First-principles data

When hexagonal IrMgGe (space group P-62m) is calculated with BLYP (remark: doubtful), the DOS within ~0.2 eV of EF is 0.334 states/eV per atom.

When tetragonal BiAgF4(110) surface (space group I41md) (slab thickness = 10.8 Å) is calculated with HISS+SOC, the electron affinity χ is 3.60 eV.

We ran SevenNet-0+D3(BJ) (machine-learned potential) on substitutional P on the Sb site (site 2 of 3) in triclinic BiSb3Se4Te2 (space group P1) (1-in-9 replacement) and found that its ΔE_sub is 0.99 eV.

When orthorhombic TiCuGe(010) surface (space group Pnma) (slab thickness = 9.5 Å) is calculated with r2SCAN+SOC (remark: doubtful: it includes the strain energy of another functional's geometry), the surface energy is 1.89 J m-2.

We ran PBEsol on a neutral missing Sb atom (site 4 of 4) in trigonal In3AsSb2 (space group P3m1) (36-atom cell, μi = μi(pure element)) (remark: doubtful) and found that its formation energy is 2.02 eV.

We ran MACE-MPA-0 (machine-learned potential) on the (10-11) surface of Ag5Al2 (space group R-3m) (10.0 Å film) (remark: doubtful: the cells may differ in a second way, such as a distortion that only some of them made, so their differences needn't come from the stated change) and found that its surface energy is 0.79 J m-2.

When monoclinic Au8Pd2Y(100) surface (space group C2/m) (slab thickness = 21.6 Å) is calculated with WC, the DOS within ~0.2 eV of EF is 0.389 states/eV per atom.

We ran HSE06 on the (10-10) surface of Ba2Pd6GaAs (space group R-3m) (7.6 Å film) (remark: doubtful: it includes the strain energy of another functional's geometry) and found that its surface energy is 0.89 J m-2.

When a free-standing 2D crystal of monoclinic TlAuBr4 (space group C2/m) (4-layer-thick film) is calculated with SG4, the ionization potential (IP) is 6.46 eV.

We ran PBEsol on the (001) surface of MnAlSi (space group P4/nmm) (5.7 Å film) and found that its surface energy is 1.77 J m-2.

When tetragonal NbTa4Te4 (space group I4/m) is calculated with PBEsol, the bulk modulus B0 is 101 GPa.

We ran r2SCAN+rVV10 on Mn2CoS3O3 (space group Cm) and found that its average distance between O and its 3 nearest neighbours is 1.945 Å and its average distance between S and its 3 nearest neighbours is 2.265 Å.

We ran PBEsol on monoclinic ordered GaP0.8Sb0.2 (space group Cm) and found that its average volume per atom is 21.6 Å3/atom.

We ran HSE06 on hexagonal Mo2TaC(11-20) surface (space group P63/mmc) (slab thickness = 6.0 Å) (remark: doubtful: the cells may differ in a second way, such as a distortion that only some of them made, so their differences needn't come from the stated change) and found that its electron work function is 3.64 eV.

We ran r2SCAN on a neutral Pd vacancy (site 1 of 3) in Ba2Pd4AuSb3 (space group P-4m2) (30-atom cell, from the pure elements) and found that its formation energy is 1.07 eV.

When orthorhombic Ge3Pb5 (space group Fmm2) is calculated with PBEsol, the formation energy per atom is 0.28 eV/atom.

We ran PBEsol on tetragonal Sn2NiFeV2 (space group I-42d) and found that its formation energy per atom is -0.14 eV/atom.

We ran HSE06 on trigonal SnPd2Se3(0001) surface (space group P-3m1) (slab thickness = 5.0 Å) and found that its DOS within ~0.2 eV of EF is 0.596 states/eV per atom.

When monoclinic Hf2PbSrO6 (space group Cm) is calculated with SevenNet-l3i5 (machine-learned potential), the shear sound speed (polycrystalline) is 2.454 km s⁻¹ and the Debye temperature ΘD from the average sound velocity is 326.9 K.

When substitutional Sb on the Te site (next to 4 Hg) in trigonal ordered Hg0.5Zn0.5Te (space group P3m1) (1-in-16 replacement) is calculated with r2SCAN+rVV10, the theoretical highest occupied to lowest unoccupied eigenvalue gap is 0.000 eV.

When a neutral missing Ge atom (site 4 of 9) in monoclinic ordered Ge0.5625Si0.4375 (space group Cm) (48-atom supercell, Si-rich conditions) is calculated with rSCAN (remark: doubtful: it includes the strain energy of another functional's geometry), the formation energy is 3.39 eV.

When tetragonal Ag2KPSe4 (space group I-42m) is calculated with PBEsol, the formation energy per atom is -0.35 eV/atom.

We ran r2SCAN on L12 Rh3Ta and found that its formation energy per atom is -0.65 eV/atom.

When tetragonal Ga2MgGeN4(100) surface (space group I-42m) (slab thickness = 11.4 Å) is calculated with vdW-DF-cx (remark: doubtful: the gap is so narrow that the bands may be crossed or inverted), the theoretical minimum direct band gap is 0.148 eV.

When monoclinic ordered W0.4Mo0.6S2 (space group Cm) is calculated with N12 (remark: doubtful), the electron band mass is 0.67 m_0.

When tetragonal Ti3HfC2N2(110) surface (space group P4mm) (slab thickness = 8.7 Å) is calculated with HISS (remark: doubtful: it includes the strain energy of another functional's geometry), the surface energy is 1.41 J m-2.

We ran HSEsol on As substituting for Sn in La5AuSn2 (space group Pbam) (1 in 8) and found that its DOS within ~0.4 eV of EF is 0.717 states/eV per atom.

We ran HSE06 on trigonal Os2SrO6(10-11) surface (space group P-31m) (slab thickness = 3.4 Å) and found that its electron affinity χ is 4.29 eV.

When substitutional Cu on the Au site (8-fold site) in monoclinic Al2Au3Sr3 (space group P21/m) (1-in-12 replacement) is calculated with PBEsol, the DOS within ~0.4 eV of EF is 0.596 states/eV per atom.

We ran r2SCAN+SOC on tetragonal Y8Ca(110) surface (space group I4/mmm) (slab thickness = 15.0 Å) and found that its DOS within ~0.2 eV of EF is 2.092 states/eV per atom.

We ran BEEF-vdW on a free-standing 2D crystal of triclinic V2CuF12 (space group P-1) (2-layer-thick film) and found that its electron affinity χ is 7.74 eV.

We ran PBEsol on a slab cut parallel to the (100) plane of Zn3Au2Sc2 (roughly 9 angstroms thick, using the ordered phase's crystallographic axes, outermost gold atoms replaced by copper) and found that its mean nearest-neighbour distance is 2.543 Å, its out-of-plane distance between the outermost atoms is 6.473 Å and its nearest-neighbour separation between a substitutional atom and the host film is 2.476 Å.